DFT results

[DFT-r2SCAN] germanium (Ge), substitutional zinc impurity: minimum Zn–Ge interatomic distance in charge state -1 = 2.37 Å, Zn dopant offset from the lattice site at q = -1 = 0.03 Å